Formula & Space group & Case & Theory & Remark & Result \\
\hline
Ta2Mo4CrWN4 & I4mm & - & DFT-r2SCAN & - & N(E) within ~0.4 eV of E$_F$ 0.323 states/eV per atom; spin polarisation of the electronic states near the Fermi level 21.25 %; maximum phonon frequency at Γ (simulation cell) 603.4 cm^-1; maximum atom-resolved spin moment 2.756 μB \\
Cu$_2$Pb$_3$GeAs$_6$ & P1 & - & DFT-HSE06 & - & N(E) within ~0.4 eV of E$_F$ 0.101 states/eV per atom; CuGe$_2$As$_3$–CuPb$_2$As$_3$ mixing energy (Cc endmembers as reference) 11.30 meV/atom \\
ScAlN$_2$ & R3m & +1% (0001) biaxial strain & PET-OMAD-S (machine-learned potential) & without LO-TO splitting & highest phonon wavenumber at q = 0 (without LO–TO splitting) 680 cm^-1 \\
InB$_4$PAs$_4$ & I$\bar{4}$ & - & r2SCAN+rVV10 & - & volume per atom 15.4 Å^3/atom \\
In$_4$PAs$_2$Sb & I$\bar{4}$ & - & DFT-HSE06 & - & calculated lowest direct bandgap 0.447 eV \\
CsInS$_2$ & R$\bar{3}$m & - & MACE-MPA-0 (machine-learned potential) & - & volume per atom 27.7 Å^3/atom \\
Mg$_3$ZnO$_4$ & P4/mmm & - & HSE06@PBE & - & calculated lowest direct bandgap 5.331 eV \\
Au3Cu5 & Cmmm & - & DFT-HSE06 & - & formation energy -0.07 eV per atom \\
Na$_3$AgO$_2$ & Ibam & - & DFT-PBEsol & - & calculated bandgap energy 1.16 eV \\
ordered In₀.₂₅Ga₀.₂₅Al₀.₅P & #8 & - & DFT-r2SCAN & - & static dielectric constant 10.7 \\
Si3Ge11 & R3m & - & DFT-r2SCAN & - & volume per atom 22.2 Å^3/atom \\
RbCdIrBr$_5$Cl & P1 & - & DFT-PBEsol & - & transverse sound velocity v$_t$ of the polycrystalline aggregate 1.156 km/s; Debye temperature derived from elastic moduli 120.2 K \\
AuAlS$_2$ & I4/mcm & - & SG4 & - & formation energy -0.47 eV per atom \\
NbRhSb & F$\bar{4}$3m & - & DFT (LDA) & - & N(E) within ~0.2 eV of E$_F$ 1.409 states/eV per atom; Fermi-surface average of v$_F$ 2.109 10⁵ m/s \\
Ba$_3$Sc$_4$O$_9$ & R$\bar{3}$m & - & DFT-r2SCAN & - & static dielectric constant 26.1 \\
ZrAuGa & F$\bar{4}$3m & - & DFT-HSE06 & - & calculated lowest direct bandgap 1.030 eV \\